With r2SCAN, we obtain for HgMo$_{2}$F$_{6}$ (Fm$\bar{3}$m, No. 225) a computed least direct gap of 1.87 eV.
With HSE06, we obtain for Fr$_{3}$Ra$_{2}$SbBr$_{4}$ (P4/mmm, No. 123) a computed least direct gap of 0.62 eV.
With HSE06, we obtain for lanthanum osmium iodide (La6OsI10) (#2) a computed least direct gap of 0.65 eV.
Calculations on RbLiGd$_{2}$S$_{4}$ (Cmcm, No. 63) with r2SCAN+rVV10 yield a computed least direct gap of 2.26 eV.
With HSEsol, we obtain for Na$_{2}$PtS$_{3}$ (C2/m, No. 12) a computed least direct gap of 2.33 eV, a density of 4.99 g/cm³ and an energy above competing phases of 12 meV/atom.
With HSEsol, we obtain for Na$_{2}$Be$_{2}$AsP (P4mm, No. 99) a computed least direct gap of 2.09 eV, a density of 2.91 g/cm³ and an energy above competing phases of 8 meV/atom.
Calculations on AuSbCl7 (C2) with HSE06 yield a computed least direct gap of 2.28 eV.
Calculations on Tl$_{4}$WO$_{5}$ (I$\bar{4}$, No. 82) with r2SCAN yield a computed least direct gap of 2.84 eV.
Calculations on Pd$_{2}$SeS$_{2}$Cl (C2/m, No. 12) with HSE06 yield a computed least direct gap of 1.35 eV.
With PBE, we obtain for inverse trirutile Mn$_{2}$TeO$_{6}$ (P4$_{2}$/mnm, No. 136) a computed least direct gap of 0.26 eV.
With HSE06, we obtain for LuSBr (P4/nmm, No. 129) a computed least direct gap of 0.98 eV.
With HSE06, we obtain for LiCuBr$_{4}$ (P$\bar{1}$, No. 2) a computed least direct gap of 0.62 eV.
Calculations on Cs$_{3}$Au$_{3}$Sb$_{2}$ (Cmce, No. 64) with HSE06 yield a computed least direct gap of 1.74 eV.
With r2SCAN+U+rVV10, we obtain for NaMnPO$_{4}$·H$_{2}$O (P2$_{1}$, No. 4) a computed least direct gap of 4.28 eV.
Calculations on KCr2F6 (P21/c) with r2SCAN+U yield a computed least direct gap of 0.87 eV.
With HSE06, we obtain for CrB2O3F2 (C2/m) a computed least direct gap of 3.29 eV.
With r2SCAN+U, we obtain for Na$_{4}$LiFeF$_{8}$ (Cmmm, No. 65) a computed least direct gap of 4.46 eV.
With HSE06, we obtain for cubic perovskite BaGeO$_{3}$ a computed least direct gap of 1.04 eV.
With HSE06, we obtain for Rb2Li3AlO4 (Ibam) a computed least direct gap of 5.89 eV.
With HSE06, we obtain for Tl$_{2}$SeO$_{3}$ (Cm, No. 8) a computed least direct gap of 3.95 eV.
Calculations on Ba$_{2}$SbH (P4/nmm, No. 129) with HSE06 yield a computed least direct gap of 1.19 eV.
With r2SCANh, we obtain for Ac$_{3}$O$_{4}$(N$_{3}$) (R$\bar{3}$m, No. 166) a computed least direct gap of 4.35 eV and a density of 6.86 g/cm³.
With HSEsol, we obtain for CaTe (F$\bar{4}$3m, No. 216) a computed least direct gap of 3.85 eV and a density of 3.21 g/cm³. Experimentally, CaTe (B1, Fm-3m) has a density of 4.33 g/cm³.
With PBE, we obtain for Be$_{3}$B$_{2}$O$_{3}$N$_{2}$ (Cmc2$_{1}$, No. 36) a computed least direct gap of 6.44 eV.